Simulation summary

compound	symmetry	case	observed	functional	remark	theoretical band gap [eV]
TiFeCoSi	F$\bar{4}$3m	+1.5% (001) biaxial strain, out-of-plane dimension fixed	-	r²SCAN	-	0.0
Ta$_2$NbV$_3$Mn$_6$	Cmmm	+3% equibiaxial strain in (010)	-	HSE06	-	0.0
In2PbGeTe2	Cm	+1% biaxial strain in the (001) plane	-	vdW-DF3-opt2	-	0.0
ordered Sr$_2$Mg$_{0.5}$Zn$_{0.5}$AlIn$_2$	P1	-	-	HSE06	-	0.0
Rb$_2$AgRhH$_6$	P$\bar{3}$m1	-	-	PBEsol+DMFT	-	2.3
Sc$_5$CuS$_8$	F$\bar{4}$3m	-	-	PBEsol	-	1.0
BaZn$_2$O$_3$	Immm	-	-	MS0	-	1.8
FeIr$_2$Rh	I$\bar{4}$m2	at 4 gigapascals	-	WC	-	0.0
ordered HgS$_{0.5}$Se$_{0.25}$Te$_{0.25}$	R3m	-	-	r2SCAN0	-	0.0
InSe	C2/m	-	InSe (phase not stated): band gap 1.2 eV (direct, bulk)	r2SCAN+rVV10	doubtful: it relaxed to a cell whose proportions differ from the given one's by over 8%	1.3
VMoNbS$_6$	Cm	+2% (001) biaxial strain, out-of-plane dimension fixed	-	HSE06+D3(BJ)	doubtful	0.3
CaAl$_2$C$_2$	P$\bar{3}$m1	at 8 gigapascals	-	PBEsol	-	0.8
Ga$_3$B$_2$P$_5$	R3m	in the Ga$_3$B$_2$As$_5$ lattice	-	HSE06	-	1.4
MgAg$_2$SiS$_4$	I$\bar{4}$2m	at 4 gigapascals	-	RS-DDH+SOC	-	3.1
CrAgTe$_4$	P2/m	-	-	HSE06	not the ground state	0.0
orthorhombic CsZn2GaSe4	I222, orthorhombic	-	-	HSE06	-	2.7